trigonal Pb₂Bi₂S₃Po₂ (P3̄m1, trigonal), neutral Pb-on-S antisite (Pb_S) (next to 3 Bi and 3 Pb), simulation box of 36 atoms by LDA (remark: doubtful: the moment doesn't fit the electron count, so bands are partly filled on this k-mesh) -> net spin moment of the cell 0.788 μB, largest spin moment on one atom 0.255 μB
tetragonal Rb₅NaO₂Te (P4/mmm, tetragonal), neutral vacant Rb site (Va_Rb) (12-fold site), pure-element reservoirs, 36-atom supercell by PBEsol -> defect formation energy 2.03 eV